{"formula": "gaseous TaF4(NH2)", "case": "name: amidotetrafluorotantalum", "xc": "G0W0@ωB97X-D3(BJ)//ωB97X-D3(BJ)", "remark": "not checked against measurements", "vertical ionization energy from occupied level 1 (counted from the HOMO, degenerate levels as one) [eV]": 11.5, "vertical ionization energy from occupied level 2 (counted from the HOMO, degenerate levels as one) [eV]": 14.6, "vertical ionization energy from occupied level 3 (counted from the HOMO, degenerate levels as one) [eV]": 14.9, "vertical ionization energy from occupied level 4 (counted from the HOMO, degenerate levels as one) [eV]": 15.2, "vertical ionization energy from occupied level 5 (counted from the HOMO, degenerate levels as one) [eV]": 15.5, "vertical ionization energy from occupied level 6 (counted from the HOMO, degenerate levels as one) [eV]": 15.6}
{"formula": "reaction MoCl4(g) + 2 SiH3Cl(g) → MoSi2(s) + 6 HCl(g)", "xc": "r²SCAN+rVV10//rev-vdW-DF2", "remark": "this method missed its lab check, putting depositions too far uphill", "electronic energy of reaction [eV]": 0.57, "ΔrG at 200 °C, pi = 1 bar for every gas [eV]": -1.01, "ΔrG at 300 °C, pi = 1 bar for every gas [eV]": -1.33, "ΔrG at 400 °C, pi = 1 bar for every gas [eV]": -1.65}
{"formula": "the reaction Si2Cl6* → SiCl2SiCl3* + Cl* on Si-terminated C54-TiSi2(111) precovered with 3.3 (Cp) per nm²", "case": "1.82 nm² cell", "xc": "optB88-vdW//rev-vdW-DF2", "remark": "the same calculation in rev-vdW-DF2 missed its lab check on clean surfaces' barriers; the barrier may be too high, as the path starts above the reactants' lowest state; the barrier may be too low, as DFT didn't follow the whole path", "barrier height from the adsorbed reactant to the transition state [eV]": 1.38, "ETS − E(gas-phase reactant) [eV]": 0.57}
{"formula": "Nb diffusion along the coincidence interface of Ir(111) with Ti-terminated TiN(111)", "case": "matched at 16:13 surface cells, rotated by 13.9°, TiN strained by 0.8% and 0.8%", "xc": "DFT (PBEsol)", "remark": "the same calculation in r2SCAN missed its lab check; an idealized interface; metastable, as the host can rebuild around the defect", "energy change on segregation from the lowest-energy site in bulk Ir (negative if energetically favourable) [eV]": 0.14}
{"formula": "N on O's site near the interface of monoclinic HfO2(001) on amorphous SiO2", "case": "0.5 Å into the monoclinic HfO2 from interface 2, at a site bonded to 2 Hf + 1 Si", "xc": "HISS", "remark": "one site in one model; involves a charge at which the stack's own anions bond to each other; the same calculation in HSE06 missed its lab check", "effective Hubbard correlation energy U of the defect at charge +1 [eV]": -0.13, "effective Hubbard correlation energy U of the defect at charge 0 [eV]": 1.42}
{"formula": "reaction of Ni(PF3)4(g) with 2 SiH3Cl(g) to give NiSi(s), 4 PF3(g), SiCl2(g) and 3 H2(g)", "xc": "r²SCAN+rVV10//rev-vdW-DF2", "remark": "this method missed its lab check, putting depositions too far uphill", "ΔrG at 200 °C, pi = 1 bar for every gas [eV]": -0.62}
{"formula": "a-In–Ga–Zn–O with cation ratio In:Ga:Zn = 10:1:1", "case": "O atom (bonded to 3 In and 1 Zn at 2.01 to 2.18 Å), no defects, quench #7", "xc": "LAK on r²SCAN geometries", "remark": "such values missed their lab check; a learned potential made the glass; the sign means little, as η is near 1", "NQCC C_Q for ¹⁷O [MHz]": 2.47}
{"formula": "reaction 3 MoO2Br2(g) + 4 N2H4(g) → Mo(s) + 2 MoOBr3(g) + 4 H2(g) + 4 N2(g) + 4 H2O(g)", "xc": "optB88-vdW//rev-vdW-DF2", "remark": "this method missed its lab check, putting depositions too far uphill", "electronic energy of reaction [eV]": -0.48, "ΔrG at 200 °C, pi = 1 bar for every gas [eV]": -6.32, "ΔrG at 300 °C, pi = 1 bar for every gas [eV]": -7.29, "ΔrG at 400 °C, pi = 1 bar for every gas [eV]": -8.27}
{"formula": "amorphous In-Zn mixed oxide with a molar In-to-Zn ratio of 2:1", "case": "O vacancy with one H 2.6 Å away (charge 0; as H on metal; the missing O was bonded to 3 In and 1 Zn; the metals nearest to the vacant site are In at 1.8 Å, Zn at 1.9 Å, In at 2.2 Å, In at 2.7 Å and In at 3.4 Å)", "xc": "LAK on r²SCAN geometries", "remark": "not checked against measurements; a learned potential made the glass; the structure isn't a minimum in HSE06; it may ionize in a larger cell; this form is never the stable one in HSE06", "overall ESR hyperfine broadening from In, Ga and H nuclei (standard deviation σ) [mT]": 189.1, "rms width of the whole ESR spectrum from In, Ga and H hyperfine coupling with the dominant nucleus omitted [mT]": 14.9, "spin-density participation ratio normalised to a cell of about 170 atoms": 0.053}
{"formula": "Rh(CH2CHCH2) adsorbed on Si-terminated MnP-type RhSi(011) (axes b < a < c) precovered with 6.3 Cl per nm²", "case": "A = 1.58 nm²", "xc": "rev-vdW-DF2", "nearest-neighbour Rh_ads–Si_surf distance [Å]": 2.25, "shortest Rh_ads–Rh_surf distance [Å]": 2.74, "longest intra-adsorbate Rh-C bond length [Å]": 2.20, "length of the C–H bond in the adsorbed state [Å]": 1.09, "intra-adsorbate C–C bond length [Å]": 1.42}
{"formula": "cleavage of the Si–O bond by aqueous OH⁻ in the Si(OH)F2-OSiH3 cluster model of SiO2", "case": "microsolvated by 6 extra waters, 1 mol/L etchant, associative route, not the most favorable path found", "xc": "ωB97M-V/C-PCM//B3LYP-D4", "remark": "this method missed its lab check", "largest free energy barrier at 25 °C measured from the reactants or any preceding minimum [kJ mol⁻¹]": 60.5}
{"formula": "Fe_3 on hydroxylated monoclinic HfO2(-111), terminal OH density 2.3 nm⁻², bridging OH density 2.3 nm⁻²", "case": "unreacted with the surface", "xc": "rev-vdW-DF2", "remark": "the same calculation in r2SCAN+rVV10 missed its lab check; may include a change of the surface itself; rests on an intact structure that is metastable against reacting with the surface", "energy change on going from the flat-lying to the heaped or upright form [eV]": 0.69}